Calculated properties

r²SCAN+rVV10 with HSE06 band edges run on I-4 Cu2ZnSnSe4(100)/P-4m2 Ga2AsP(100) [zincblende (110)] interface finished: barrier height for holes going from Cu2ZnSnSe4 to Ga2AsP = -0.00986 eV, barrier height for electrons going from Ga2AsP to Cu2ZnSnSe4 = -1.01 eV
r²SCAN+rVV10 with HSE06 band edges run on Pm-3m SrZrO3(100)/I41/a BaMoO4(001) interface finished: barrier height for holes going from SrZrO3 to BaMoO4 = 1.84 eV, barrier height for electrons going from BaMoO4 to SrZrO3 = 1.16 eV
r²SCAN+rVV10 with HSE06 band edges run on Fddd Sc2S3(001)/Cmcm Gd3NbO7(100) interface (remark: 4f levels left out) finished: barrier height for holes going from Sc2S3 to Gd3NbO7 = 1.77 eV, barrier height for electrons going from Gd3NbO7 to Sc2S3 = -0.554 eV
r²SCAN+rVV10 with HSE06 band edges run on Fm-3m Na2O(110) on P-43m Cu3VSe4(110) finished: barrier height for holes going from Na2O to Cu3VSe4 = -0.909 eV, barrier height for electrons going from Cu3VSe4 to Na2O = 0.987 eV